DFT results

crystal; system; theory; remark; initial-state Ga 1s core-level shift (CLS) from the mean Ga binding energy in the defect-free film [eV]; initial-state Ga 1s core-level shift (CLS) from the same atom's binding energy in the pristine structure [eV]
low-density a-InGaZnO4 model with ρ = 5.53 g·cm⁻³; "Ga atom (bonded to 4 O; 2.49 Å from the defect) at interstitial H (charge +1; as a hydroxyl; nearest metals Ga at 2.4 Å, Ga at 2.5 Å, In at 2.7 Å, Ga at 2.8 Å and In at 3.5 Å)"; DFT-r2SCAN; "not checked against measurements; a learned potential made the glass; without the cell's charged background, about 0.2 eV higher per unit of positive charge; with the core hole its sign may differ"; 0.14; 0.19